Computed values

According to PBEsol, Ti3Ni3BSi2 in P-62m, no. 189 (remark: doubtful: the cell and its end members may not have kept one structure) has an energy relative to the composition-weighted average of Ti6BSi2 and Ni6BSi2 in their P-62m forms of 154.4 meV per atom.